Computed values

[r2SCAN meta-GGA] Al4ScN5 (Immm, #71), -2.4% equibiaxial strain in (001): lattice constant a = 2.842 Å, lattice constant b = 4.099 Å, lattice constant c = 14.74 Å, density = 4.312 g/cm³, mean distance to the nearest neighbour = 1.998 Å, shortest distance from Al to its first shell of neighbours = 1.970 Å
[vdW-DF-cx] Ir4Mg2SrSi4 (I-42m, #121), -3% strain along the [100] axis, no transverse cell relaxation: density of states within about 0.4 eV of the Fermi level = 0.375 states/eV per atom
[DFT (PBEsol)] Zn3BeSeTe3 (Amm2, #38): bulk modulus = 56 GPa
[HSE06 hybrid DFT] NiRu3W2 (Cm, #8): density of states within about 0.2 eV of the Fermi level = 0.725 states/eV per atom
[HSE06 hybrid DFT] AlCu4Ni2 (R3m, #160), -1.6% equibiaxial strain in (0001) (remark: doubtful): spin polarisation near the Fermi level = -13.02 %
[vdW-DF2] In8CuAuNi2 (P422, #89): volume = 23.7 Å³ per atom
[DFT-LDA] Au4Sr3BaSi4 (C2/m, #12): density of states within about 0.4 eV of the Fermi level = 0.656 states/eV per atom
[DFT-LDA] Mn3N2 (I4/mmm) (remark: not the ground state): net moment = 1.20 μB per atom
[HSE06 hybrid DFT] LaScO2Se (Cmcm), +3.6% uniaxial strain along [100]: volume = 18.4 Å³ per atom
[MACE-MPA-0+D3(BJ) (machine-learned potential)] Li3VO4 (C2/m), on the lattice of Li3NbO4: bulk modulus = 68 GPa
[PET-OMat-S (machine-learned potential)] HgTi2C (R-3m) (remark: without LO-TO splitting): top optical phonon = 629 cm⁻¹
[MACE-MPA-0 (machine-learned potential)] Au5Co (P4/mmm, #123), +0.75% equibiaxial strain in (001): volume = 17.0 Å³ per atom
[PET-OMat-S (machine-learned potential)] Ga4Al4Cr3 (Cm, #8): bulk modulus = 128 GPa
[r2SCAN meta-GGA] Cd3Zn2Se3Te2 (Cm), -2.25% uniaxial strain along [100]: mean electron mass = 0.10 electron masses
[MS0] WSBr4 (P-1, #2): onset of strong absorption (10 per μm) = 1.690 eV, reflectance at 589 nm = 27.74 %, refractive index at 589 nm = 2.714, extinction coefficient at 589 nm = 1.109, refractive index at 193 nm = 1.910, extinction coefficient at 193 nm = 0.792
[WC] Pb4Te2SSe (Cm) (remark: doubtful: it includes the strain energy of another functional's geometry): energy of formation = -0.31 eV per atom
[SCAN] BiScO4 (Cmmm, #65): hole mass (harmonic mean over directions) = 1.645 m_e, median energy of the optical transitions = 6.524 eV
[HSE06 hybrid DFT] HP3-SiS2, shear strain of +2.4% between the [110] and [001] directions: mean distance to the nearest neighbour = 2.134 Å, shortest distance from S to its first shell of neighbours = 2.132 Å, longest distance from S to its first shell of neighbours = 2.139 Å
[DFT (PBEsol)] Cr3Fe2O12 (P2_1/c, #14) (remark: not the ground state): lowest optical phonon at the zone centre (negative if imaginary) = 35.30 cm⁻¹
[TM] Ti3Si2O (C2/m, #12): density of states within about 0.4 eV of the Fermi level = 0.621 states/eV per atom
[r2SCANh] MnAg2SiSe4 (I-4, #82), same cell size and shape as Na2MnSiSe4: largest spin moment on one atom = 4.484 μB
[r2SCAN meta-GGA] HgSrBaGe (F-43m, #216): energy of formation = -0.64 eV per atom
[r2SCAN meta-GGA] MgHF (Pmn2_1, #31) (remark: doubtful): mean electron mass = 0.75 electron masses
[HSE06+D3] C4Cl3CoO4Si (R3, #146) (remark: doubtful): mean electron mass = 7.67 electron masses
[OFR2] GaPt2Fe (I4/mmm, #139), +2% strain along the [001] axis, no transverse cell relaxation: density of states within about 0.2 eV of the Fermi level = 0.406 states/eV per atom, mean Fermi velocity = 5.465 10⁵ m/s, spin polarisation near the Fermi level = -37.72 %, largest spin moment on one atom = 3.015 μB
[RPA@r2SCAN] Hf2MoSiC4 (P3m1), P3m1 order with 20% unlike pairs: energy relative to the P3m1 order with 40% unlike pairs = 14.35 meV/atom
[DFT (PBEsol)] CdMgS2 (P-4m2, #115): elastic Debye temperature = 261.4 K
[rVV10] CSe2 (P4_2/mnm, #136), at 4 GPa: mean electron mass = 0.55 electron masses
[r2SCAN meta-GGA] ScSbSe3, 2D sheet, under an in-plane biaxial strain of -0.8%: hole mass (harmonic mean over directions) = 0.415 m_e, energy relative to the unstrained cell = 1.287 meV/atom, mean in-plane stress, positive in tension = -0.871 N/m
[r2SCAN meta-GGA] GdAg2In (Fm-3m): net moment = 1.81 μB per atom
[HISS] AlAg2Ca3 (P4/mmm, #123): lowest optical phonon at the zone centre (negative if imaginary) = 57.96 cm⁻¹
[SCAN+rVV10] Co3Pd2Fe3 (P3m1): calculated band gap = 0.00 eV